Simulation summary

Crystal & System & Theory & Remark & ¹⁷O QCC (C_Q) [MHz] \\
\hline
underdense amorphous InGaZnO4 of density 5.53 g/cm³ & O atom (bonded to 1 In and 3 Zn at 1.92 to 2.13 Å), defect-free, melt-quenched sample 1 & r²SCAN with semicore states & such values missed their lab check; a learned potential made the glass & -3.31 \\